Ba3(CO3)Cl4 (space group Pnma, no. 62) by DFT-r2SCAN -> static dielectric constant 9.5
YAl2N3 (space group Cmc2_1, no. 36) by DFT-r2SCAN (remark: signs depend on the cell's orientation) -> piezoelectric strain coefficient (d15) 6.1 pC/N, piezoelectric strain coefficient (d24) 3.6 pC/N, piezoelectric strain coefficient (d31) 4.7 pC/N, piezoelectric strain coefficient (d32) 4.0 pC/N, piezoelectric strain coefficient (d33) -8.8 pC/N
CuTeSeCl (space group P21/c) by r2SCAN+rVV10 -> rms displacement at 298 K (Se, a) 0.113 Å, rms displacement at 298 K (Se, b) 0.134 Å, rms displacement at 298 K (Se, c) 0.128 Å, rms displacement at 298 K (Cl, a) 0.131 Å, rms displacement at 298 K (Cl, b) 0.148 Å, rms displacement at 298 K (Cl, c) 0.133 Å
indium(III) selenide (In2Se3) (space group P-3m1, no. 164) by HSE06 with spin–orbit coupling -> undoped Seebeck coefficient (600 K) -245 μV/K, undoped Seebeck coefficient (900 K) -178 μV/K
ordered Mg0.5Cd0.5Se0.5S0.5 (space group R3m, no. 160), holes by r2SCAN with spin–orbit coupling -> Seebeck coefficient at 600 K (doping 1e+18 per cm³) 591 μV/K, Seebeck coefficient at 600 K (doping 1e+19 per cm³) 395 μV/K, Seebeck coefficient at 600 K (doping 1e+20 per cm³) 210 μV/K, Seebeck coefficient at 600 K (doping 1e+21 per cm³) 91 μV/K
ordered Cd0.25Zn0.75O (space group P3m1, no. 156) by HSE06 with spin–orbit coupling -> undoped conductivity over relaxation time (a, 900 K) 0.00023 ×10¹⁸ per Ω m s, undoped conductivity over relaxation time (c, 900 K) 0.00022 ×10¹⁸ per Ω m s
SrAlSiH (space group P3m1, no. 156), T/K = 300 by DFT-r2SCAN -> frequency below which heat is carried in 100 nm grains (50%) 97 cm-1, frequency below which heat is carried in 100 nm grains (90%) 296 cm-1
CuAlCr4S8 (space group F-43m, no. 216) by DFT-r2SCAN -> rms displacement along one axis at 298 K (Cu) 0.096 Å, rms displacement along one axis at 298 K (Al) 0.078 Å, rms displacement along one axis at 298 K (Cr) 0.073 Å, rms displacement along one axis at 298 K (S) 0.077 Å
In2Ga3As3S3 (space group Pmm2, no. 25), electrons by HSE06 with spin–orbit coupling -> highest power factor over relaxation time (with a coefficient of at least 100 microvolt per K, 300 K) 1.5 ×10¹⁰ W/(m K² s), highest power factor over relaxation time (with a coefficient of at least 100 microvolt per K, 600 K) 4.1 ×10¹⁰ W/(m K² s), highest power factor over relaxation time (with a coefficient of at least 100 microvolt per K, 900 K) 12 ×10¹⁰ W/(m K² s)
SrHf(BO3)2 (space group R-3) by DFT-r2SCAN -> vibrational free energy (50 K) 94 meV/atom, vibrational free energy (100 K) 92 meV/atom, vibrational free energy (200 K) 83 meV/atom, vibrational free energy (298 K) 68 meV/atom, vibrational free energy (600 K) -10 meV/atom, vibrational free energy (1000 K) -164 meV/atom
cubic aluminum phosphide by r2SCAN with spin–orbit coupling -> undoped carriers of each sign (900 K) 8.7e+14 per cm³
antimony trisulfide (Sb2S3) (space group P-1, no. 2), electrons by HSE06 with spin–orbit coupling -> Seebeck coefficient at 600 K (doping 1e+18 per cm³) -559 μV/K, Seebeck coefficient at 600 K (doping 1e+19 per cm³) -362 μV/K, Seebeck coefficient at 600 K (doping 1e+20 per cm³) -181 μV/K, Seebeck coefficient at 600 K (doping 1e+21 per cm³) -60 μV/K